We ran r2SCAN+rVV10 on a surface Si atom (bonded to 3 Si, and to C of the adsorbate; 0.4 Å below the adsorbate-free surface's top heavy atom) beside intact adsorbed CO2 on bare Si(100), with buckled dimers (p(2×2)) (coverage 0.85 per nm²) and found that its shortest Si–Si bond length is 2.33 Å, its maximum Si–Si bond length is 2.34 Å and its Si(surface)-C(adsorbate) bond distance is 1.99 Å.